Computed values

| crystal | space group | functional | shortest distance from Lu to its first shell of neighbours [Å] | longest distance from Lu to its first shell of neighbours [Å] |
|---|---|---|---|---|
| monoclinic lutetium selenide Lu6Se5 | C2/m, No. 12 | DFT-r2SCAN | 2.780 | 2.912 |